Within binary-encounter-Bethe (BEB) theory on Hartree-Fock orbitals with an ωB97M-V threshold, gaseous OsOF (name: fluorooxoosmium) (remark: not checked against measurements; its ionization threshold is unsure; Hartree-Fock's electronic state may differ from DFT's) is found to have an ionization rate constant Kiz for Maxwellian electrons at Te = 2 eV of 1.4e-16 m³/s, an ionization rate constant Kiz for Maxwellian electrons at Te = 3 eV of 1.2e-15 m³/s, an ionization rate constant Kiz for Maxwellian electrons at Te = 5 eV of 7.9e-15 m³/s and an ionization rate constant Kiz for Maxwellian electrons at Te = 10 eV of 4.3e-14 m³/s.

6-layer WS₂ with AbA BcB AbA BcB AbA BcB stacking (stacking written from the bottom layer up, anion sites capitalized) was studied in DFT-LDA (remark: not checked against measurements), where its energy of the valence band top measured from the vacuum level above equals -5.299 eV and its conduction band minimum relative to the top vacuum level equals -4.365 eV.

Hf adatom on free-standing 1H-WSe₂ monolayer with a W monovacancy was studied in rev-vdW-DF2 on r2SCAN+rVV10 geometries (remark: the same calculation in r2SCAN+rVV10 missed its lab check), where its maximum binding energy over all sites, relative to the free atom (positive = bound) equals 12.40 eV and its ΔE at the most stable site, relative to an adatom on the defect-free sheet equals -10.75 eV.

Within PBEsol on r2SCAN+rVV10 geometries, (001)-oriented polar orthorhombic Hf₀.₅Zr₀.₅O₂ (space group Pca2_1) between short-circuited (110)-oriented tungsten electrodes (8-cation-layer monodomain ordered-alloy film, abrupt interfaces, body-centered cubic tungsten strained to match, cubic fluorite as the polarization reference) (remark: the same calculation in HSE06 missed its lab check) is found to have an n-type SBH (polarization away from the interface) of 1.38 eV, a conduction-band offset from the electrode Fermi level (P toward the interface) of 1.61 eV, a depth of the valence-band maximum below the electrode Fermi level (P away from the interface) of 2.67 eV and a p-type Schottky barrier with polarisation pointing towards the interface of 2.44 eV.

Within transition-state theory on CCSD(T)//PBE0-D3(BJ), the gas-phase reaction SnH3I → SnH2 + HI (remark: not checked against measurements; the saddle lies below the separated products) is found to have a decadic logarithm of k∞ in s⁻¹ at a temperature of 200 °C of -5.5, a decadic logarithm of k∞ in s⁻¹ at a temperature of 300 °C of -2.1 and a decadic logarithm of k∞ in s⁻¹ at a temperature of 400 °C of 0.3.

gaseous MgBr(OH) (name: bromo(hydroxo)magnesium) was studied in ωB97M-V//ωB97X-D3(BJ) (remark: not checked against measurements), where its ionization energy without geometry relaxation equals 10.65 eV, its adiabatic ionisation energy equals 10.36 eV, its electron affinity (vertical) equals 0.17 eV, its adiabatic electron affinity EA_ad equals 0.62 eV and its vertical detachment energy (VDE) of the anion equals 1.46 eV.

As in place of one Si atom 6.1 Å below the Si-terminated CoSi2(111) surface was studied in r2SCAN+rVV10 on rescaled rev-vdW-DF2 geometries (remark: the same calculation in rev-vdW-DF2 missed its lab check on pure metals; the thin clean slab is slightly more stable with its upper planes slid), where its substitution energy of As for Si (As referenced to gas-phase AsH₃ minus 3/2 H₂, Si to solid Si) equals 0.10 eV.

Within r2SCAN meta-GGA, an O atom (bonded to 2 In and 1 Zn; 3.84 Å from the defect) at an O vacancy (charge 0; the missing O was bonded to 2 In and 1 Ga; nearest metals Ga at 1.6 Å, In at 1.7 Å, In at 2.2 Å, Zn at 2.7 Å and Ga at 2.7 Å) in amorphous indium gallium zinc oxide with an atomic ratio of In:Ga:Zn = 1:3:2 (remark: such values missed their lab check; a learned potential made the glass) is found to have a ¹⁷O C_Q of -2.37 MHz and a ηQ of 0.62.

Within HSE06 on r2SCAN geometries, a Ga atom (neighbours O at 1.82, 1.88, 1.89 and 1.92 Å; nearest metal Ga at 3.15 Å; 4.19 Å from the defect) at an O vacancy (charge +1; the missing O was bonded to 3 Ga; nearest metals Ga at 1.8 Å, Ga at 1.8 Å, Ga at 2.8 Å, Ga at 3.1 Å and Ga at 3.6 Å) in amorphous form of Ga₂O₃ (remark: not checked against measurements; a learned potential made the glass; this method's Ga and In couplings were 30 to 70% too small in two measured radicals; the isotropic part lacks core polarization; this form is never the stable one in HSE06) is found to have a Ga-69 isotropic HFCC of 60.7 MHz, a ⁶⁹Ga principal HFCC (smallest in magnitude) of 57.6 MHz, an intermediate-magnitude principal value of the ⁶⁹Ga hyperfine tensor of 57.8 MHz and a ⁶⁹Ga hyperfine tensor eigenvalue of greatest magnitude of 66.6 MHz.

Within r2SCAN+rVV10, the short-circuited Mo/o-Hf₀.₅Zr₀.₅O₂/Mo heterostructure (polar Pca2_1 phase, all layers (001)-oriented) (8-cation-layer monodomain ordered-alloy film, abrupt interfaces, body-centered cubic molybdenum strained to match, cubic fluorite as the polarization reference) (remark: this method missed its lab check; the electrode is strained by up to 5.6%; includes any change in the interface's bonding) is found to have a change in electron barrier height on polarisation reversal (pointing away from the electrode minus towards it) of -0.27 eV, an electron barrier for polarization away from the electrode minus that for polarization toward it, with the difference scaled to a thick film of -0.25 eV and a λ_eff of -0.020 Å.

Within r2SCAN+rVV10, Mo_4 on clean Si(100)-p(2×2) with buckled dimers (most favorable adsorption geometry found, cluster unreacted with the surface) (remark: this method missed its lab check; an atom lies within the surface; a much lower form may have been missed; rests on an intact structure that is metastable against reacting with the surface) is found to have an energy released per atom when isolated adatoms aggregate into the cluster (positive if exothermic) of 0.64 eV, a formation energy per atom with respect to bulk metal of 1.25 eV, an energy released per atom on forming the adsorbed cluster from free gas-phase atoms (positive if exothermic) of 4.73 eV and a ΔE of fission into supported clusters of size 2 and 2 of 0.70 eV.

free-standing 1T-SnSe₂ monolayer with Zn at the Sn site was studied in HSE06 hybrid DFT (remark: such sites, shapes and spins missed their lab check), where its net spin magnetic moment (q = +2) equals 0.0 Bohr magnetons, its nearest-neighbour Zn–Se distance in charge state +2 equals 2.42 Å, its Zn Bader charge, charge state +2 equals 0.81 e, its net spin magnetic moment (q = 0) equals 0.0 Bohr magnetons, its nearest-neighbour Zn–Se distance in charge state 0 equals 2.45 Å and its Zn Bader charge, charge state 0 equals 0.84 e.

CCHCHCHO adsorbed on Mo(321) was studied in optB88-vdW//rev-vdW-DF2 (remark: the same calculation in rev-vdW-DF2 missed its lab check), where its E_form (ref. CH₄(g), H₂O(g), H₂(g)) equals 2.36 eV.

A Si self-interstitial in β-Si₃N₄ in P6₃/m (total magnetization (μB): 0 for q = +2, 1 for q = +1) was studied in HSE06 hybrid DFT, where its (+/2+) double donor level above the valence band equals 2.20 eV and its (+/2+) double donor level below the conduction band equals 3.57 eV.

Within rev-vdW-DF2, an adlayer of atomic H on Si-terminated Mo3Si(110) (1.35 nm² cell) is found to have a surface work function at 0.7 adsorbates/nm² of 4.84 eV, an average QTAIM (Bader) charge per adsorbate at 0.7 nm⁻² of -0.31 e, a surface work function at 14.8 adsorbates/nm² of 5.22 eV, an average QTAIM (Bader) charge per adsorbate at 14.8 nm⁻² of -0.39 e, a surface work function at 17.7 adsorbates/nm² of 5.19 eV and an average QTAIM (Bader) charge per adsorbate at 17.7 nm⁻² of -0.43 e.

gaseous CH2I⁻ (singlet, anion of: iodomethyl radical) was studied in ωB97X-D3(BJ), where its mode 1 harmonic frequency (6 modes sorted low to high) equals 383 cm^-1, its mode 2 harmonic frequency (6 modes sorted low to high) equals 978 cm^-1, its mode 3 harmonic frequency (6 modes sorted low to high) equals 980 cm^-1, its mode 4 harmonic frequency (6 modes sorted low to high) equals 1391 cm^-1, its mode 5 harmonic frequency (6 modes sorted low to high) equals 2934 cm^-1 and its mode 6 harmonic frequency (6 modes sorted low to high) equals 3000 cm^-1.

Within r2SCAN meta-GGA, an O atom (bonded to 2 Ga and 1 Zn; 3.58 Å from the defect) at interstitial H (charge -1; as a hydroxyl; nearest metals Ga at 2.4 Å, Zn at 2.4 Å, Ga at 2.7 Å, Ga at 2.9 Å and Ga at 2.9 Å) in non-crystalline Ga-Zn oxide of metal composition Ga:Zn = 2:1 (remark: not checked against measurements; a learned potential made the glass; metals trap two of the electrons, and in HSE06 such forms are almost never as stable as charge +1; includes a lasting rearrangement of the glass; without the cell's charged background, about 0.2 eV higher per unit of positive charge; with the core hole its sign may differ) is found to have an initial-state O 1s core-level binding energy shift relative to the O average in the defect-free film of 0.54 eV and an initial-state O 1s core-level binding energy shift relative to the same atom in the defect-free structure of 0.30 eV.

tetragonal LaAuBi₂ in P4/nmm (r2SCAN-optimized geometry) was studied in r2SCAN+SOC + Boltzmann transport with a constant relaxation time (remark: the same calculation in r2SCAN missed its lab check on Hall coefficients for a constant mean free path; without dispersion, so weakly bound layers or chains may lie too far apart; may not be converged; so anisotropic that a polycrystal's value can lie far from the mean), where its weak-field ordinary Hall coefficient at 295 K with the magnetic field along the a axis equals -32.8 ×10⁻¹⁰ m³/C, its normal Hall coefficient at 295 K in a weak magnetic field parallel to c (negative for n-type conduction) equals -14.5 ×10⁻¹⁰ m³/C and its ordinary Hall coefficient R0 in the weak-field limit at 295 K, averaged over directions (negative for electron-like carriers) equals -26.7 ×10⁻¹⁰ m³/C.

gaseous OsOF2 (name: difluorooxoosmium) was studied in binary-encounter-Bethe (BEB) theory on Hartree-Fock orbitals with an ωB97M-V threshold (remark: not checked against measurements; Hartree-Fock's electronic state may differ from DFT's), where its peak total electron-impact ionisation cross-section equals 7.46 Å² and its peak position of the electron-impact ionization cross section equals 104 eV.

the exit-channel complex of the gas-phase MoCl₄ + Al(CH₃)₃ → Mo(CH₃)Cl₃ + Al(CH₃)₂Cl ligand exchange (multiplicity = 3) was studied in ωB97X-D3(BJ), where its Mo–Cl distance (bond broken in the reaction) equals 2.54 Å, its Mo-Cl MBO (bond broken on reaction) equals 0.54, its Al–C distance (bond broken in the reaction) equals 4.07 Å, its Al-C MBO (bond broken on reaction) equals 0.00, its r(Mo–C) for the bond made in the reaction equals 2.06 Å and its MBO of the Mo–C bond that forms in the reaction equals 1.18.

the aqueous-phase H₃PO₄ attack that cleaves the Sn–O bond of the Sn-silicate model cluster Sn(OH)₃-OSi(OH)₃ (3 additional explicit water molecules, 1 M etchant, pathway in which the metal first binds the incoming group) was studied in ωB97M-V/SMD//B3LYP-D4 (remark: this method missed its lab check; the vibrations don't confirm a saddle; the metal has fewer neighbors than in many solids, so may react far more easily than its film; the metal may hold too few waters; ωB97M-V's barriers on metals are below measured ones; forms with a further bridge, which can be much lower, were left out), where its gas-phase electronic component of the free-energy barrier at 25 °C equals -10.6 kJ/mol, its continuum solvation component of the Gibbs free energy barrier at 25 °C equals 71.4 kJ/mol, its contribution of the zero-point energy change to the free energy of activation at 25 °C equals -6.9 kJ/mol, its thermal enthalpy contribution to ΔG‡ at 25 °C equals 1.1 kJ/mol and its entropic contribution (−TΔS‡) to the Gibbs free energy of activation at 25 °C equals -4.5 kJ/mol.

diffusion of the interstitial H along the Σ13 (510)[001] symmetric tilt grain boundary in rock-salt TiN was studied in r2SCAN meta-GGA (remark: not checked against measurements; a path might leave an antisite behind), where its migration energy barrier in the [15̄0] direction equals 3.19 eV, its minimum migration barrier over directions, relative to the bulk value equals 0.74 eV and its migration barrier in the easiest direction minus the bulk's, plus the segregation energy equals -2.35 eV.

The 96 O atoms in amorphous In-Ga-Zn oxide (In:Ga:Zn = 3:1:2) (defect-free, quenched sample 2) was studied in r2SCAN meta-GGA (remark: such values missed their lab check; a learned potential made the glass), where its overall mean magnitude of the ¹⁷O NMR quadrupolar coupling C_Q equals 3.21 MHz, its mean absolute ¹⁷O quadrupolar coupling constant C_Q over the 32 sites coordinated by 3 metal atoms equals 4.52 MHz and its mean absolute ¹⁷O quadrupolar coupling constant C_Q over the 64 sites coordinated by 4 metal atoms equals 2.55 MHz.

As-substituted 4H-SiC (P63mc, dopant concentration 3.8×10²⁰ cm⁻³, 0.781% of C positions) (ordered neutral h-site dopants, 4 Si neighbors, undoped-host lattice (r2SCAN), site sym. 3m, w/o SOC) was studied in r2SCAN meta-GGA (remark: not checked against measurements; another form is close in energy, and other methods may prefer it), where its εF − εc for rigid undoped-host bands at matched electron concentration equals 0.212 eV and its density of states at EF with the host bands unperturbed and EF shifted to give the same electron concentration equals 4e+21 per eV per cm³.

CH₃O-covered Sc/Si-terminated ScSi(010) (c < a < b setting) (slab cell with a surface area of 1.16 nm²) was studied in optB88-vdW//rev-vdW-DF2 (remark: not checked against measurements; the program warned about an electronic state), where its mean energy of formation per adspecies at a surface density of 4.3 nm⁻², relative to CH₄(g), H₂O(g) and H₂(g) equals -0.88 eV, its mean energy of formation per adspecies at a surface density of 6.0 nm⁻², relative to CH₄(g), H₂O(g) and H₂(g) equals -0.82 eV and its mean energy of formation per adspecies at a surface density of 6.9 nm⁻², relative to CH₄(g), H₂O(g) and H₂(g) equals -0.80 eV.

a single Cu adatom on 1.5% biaxially tensile-strained Ta(110) was studied in RPBE (remark: not checked against measurements), where its lowest hopping diffusion barrier equals 0.292 eV.

An inhibitor layer of benzenethiol (bound by PhSH → C6H5S* + ½ H2) on bare Cu(111) (1.48 nm² cell, 0.7 molecules per nm²) was studied in r2SCAN+rVV10, where its van der Waals surface coverage equals 0.27, its largest opening diameter equals 7.7 Å and its mean molecular height above the surface, measured to the topmost atom equals 3.2 Å.

an extra O atom in amorphous Ta50C25N25 (in one cell, at the most stable site, with nearby atoms Ta 2.11, Ta 2.13, Ta 2.14, Ta 2.38 Å away, without zero-point energy) was studied in PBEsol on rescaled r2SCAN geometries (remark: not checked against measurements; a most stable site has a host atom moved to another place, and a lower one may have been missed; a learned potential made the glass), where its E_sol (most stable site, per atom, vs. triplet O₂ gas) equals -4.10 eV.

Within LAK, interstitial O atom in a symmetric Ru(0001)/amorphous Al₂O₃/Ru(0001) structure (located in the electrode at a distance of 3.5 Å from interface #1, areal concentration 10.5×10¹³ cm⁻²) (remark: one site in one model; only its sign was checked against measurements) is found to have an electron injection barrier shift (positive = EWF increase) of -0.02 eV.

Within r2SCAN meta-GGA, an In atom (neighbours O at 2.03, 2.04, 2.07 and 2.31 Å; nearest metal In at 3.18 Å; 2.18 Å from the defect) at an O vacancy (charge +1; the missing O was bonded to 1 In, 1 Ga and 2 Zn; nearest metals Ga at 1.9 Å, In at 2.2 Å, Zn at 2.4 Å, Zn at 2.6 Å and Ga at 3.4 Å) in amorphous InGaZnO₄ generated with a cooling rate of 270 K/ps (remark: not checked against measurements; a learned potential made the glass; this method's Ga and In couplings were 30 to 70% too small in two measured radicals; the isotropic part lacks core polarization; this form is never the stable one in HSE06) is found to have an isotropic hyperfine constant A_iso of ¹¹⁵In of 375 MHz, a principal value of A(¹¹⁵In) with the smallest magnitude of 357 MHz, a second-strongest principal hyperfine coupling to the indium-115 nucleus of 358 MHz and an A_max(¹¹⁵In) (hyperfine principal value of largest magnitude) of 412 MHz.

Within ωB97M-V//ωB97X-D3(BJ), the gas-phase reaction MoHCl₄⁻ → MoCl₄⁻ + H (remark: not checked against measurements) is found to have a 0 K dissociation energy of 2.00 eV.

The reaction HF(g) → HF(surface, split or whole) on initially bare Si0.5Ge0.5(100), with buckled dimers (p(2×2)), after adsorbing 1.6 HF per nm² (1.23 nm² cell) was studied in RPBE//r2SCAN+rVV10 (remark: r2SCAN+rVV10 missed its lab check on metals; one random arrangement of the alloy), where its mean ΔE_rxn from zero up to this coverage equals -2.08 eV and its incremental reaction energy, averaged from 0.8 per nm² up to this coverage equals -2.20 eV.